Computed values

Bi2KCsO4 (C2)
functional: WC
remark: doubtful: it includes the strain energy of another functional's geometry
ΔE_mix vs. C2/c KBiO2 and C2/c CsBiO2: 22.07 meV/atom